First-principles data

* CuPd2Cl6 (C2/m): r²SCAN+rVV10 largest atomic moment 0.58 μB, magnetisation 0.00 T, lead of parallel spins over the best other order -5 meV per magnetic atom
* BaLaCrTiO$_6$ (F$\bar{4}$3m, no. 216): r²SCAN+U largest atomic moment 2.36 μB, magnetisation 0.00 T, lead of parallel spins over the best other order -21 meV per magnetic atom
* Sc$_6$CoBi$_2$ (P$\bar{6}$2m, no. 189): r2SCAN meta-GGA largest atomic moment 1.10 μB, magnetisation 0.18 T, size of the spin polarisation at Fermi level 42 %, lead of parallel spins over the best other order 57 meV per magnetic atom
* LiMnTe$_2$ (P3m1, no. 156): r2SCAN meta-GGA (remark: the magnetic order is undecided) largest atomic moment 4.20 μB, magnetisation 0.39 T, size of the spin polarisation at Fermi level 48 %, lead of parallel spins over the best other order 1 meV per magnetic atom